Calculated properties

crystal  case  functional  remark  activation energy Ea referenced to the adsorbed state [eV]
amorphous HfO2 with 6.7 OH/nm²  reaction [C6H5N]H* + Hf(NEtMe)4 → [C6H5N]Hf(NEtMe)3* + HNEtMe (Hf(NEtMe)4 = tetrakis(ethylmethylamido)hafnium) at a full inhibitor layer of aniline (bound by aniline + OH* → C6H6N* + H2O; 4.2 per nm²), less one molecule per cell,, 1.19 nm² cell  optB88-vdW//r2SCAN+rVV10  not checked against measurements; crowded by its periodic images; one patch of a glass that a learned potential made  1.01